First-principles data

HSE06 ΔSCF gives an O atom (bonded to 2 Si at 1.62 to 1.64 Å with an angle of 167°; 3.8 Å from the defect's centre; 1.1 Å into the amorphous SiO2 from the interface) at a Si dangling bond (backed by three Si, a model of the Pb1 centre) with added Br (charge 0; at the interface) in a stack of Si(001)–SiO₂ interface (remark: atoms' shifts narrowly missed their lab check; one small model of the interface) an O 1s XPS peak shift toward higher binding energy from the average position inside the amorphous SiO₂ before the defect is introduced of -0.69 eV. HSE06 ΔSCF on r²SCAN+rVV10 geometries predicts that an O atom (in C6H15O3Ti; bonded to C and Ti, and to Ti of the surface) of the adsorbed product of the step O-Ti(OiPr)3* + H2O → O-Ti(OH)(OiPr)2* + iPrOH (earlier: Ti(OiPr)4 binds at O-H and loses OiPr as iPrOH) on hydroxylated anatase TiO2(001), with 4.7 terminal OH per nm² (coverage 0.78 per nm²) (remark: not checked against measurements; the real surface's full reconstruction is left out; the product may have lower forms) has a ΔBE of O 1s with respect to O bonded to C and Ti in isolated gas-phase titanium tetraisopropoxide of 0.49 eV. r²SCAN ΔSCF on r²SCAN+rVV10 geometries gives an O atom (in C2H6O2Sb; bonded to C and Sb; accepting an H bond from O) of the adsorbed product of the step O-Sb(OEt)2* + H2O → O-Sb(OH)(OEt)* + EtOH (earlier: Sb(OEt)3 binds at O-H and loses OEt as EtOH) on hydroxylated α-cristobalite SiO₂(101) (single silanols, 4.9 OH/nm²) (coverage 0.61 per nm²) (remark: not checked against measurements; the product may have lower forms; less sure, as electrons probably drifted into a level that the hole pulls down) a core-level O 1s binding-energy shift (relative to O bonded to C and Sb in gaseous Sb(OEt)3) of 0.67 eV and a final-state (screening) part of the O 1s shift (relative to O bonded to C and Sb in gaseous Sb(OEt)3) of -0.62 eV. PBEsol ΔSCF on HSE06 geometries gives an O atom (bonded to 3 Al at 1.75 to 1.89 Å; 4.4 Å from the defect's centre; 1.0 Å into the amorphous Al2O3 from the interface) at an O vacancy (charge +2; 1.0 Å into the amorphous Al2O3 from the interface) in a stack of amorphous Al2O3 on β-Ga2O3(-201) (remark: atoms' shifts narrowly missed their lab check; one small model of the interface; the glass has partly ordered; includes this model's interface dipole) an O 1s CLS vs. the mean O 1s line in pristine β-Ga₂O₃ of 1.15 eV, an initial-state part of the O 1s shift (relative to the mean line inside the β-Ga2O3 without the defect) of 0.26 eV and a final-state (screening) part of the O 1s shift (relative to the mean line inside the β-Ga2O3 without the defect) of 0.89 eV.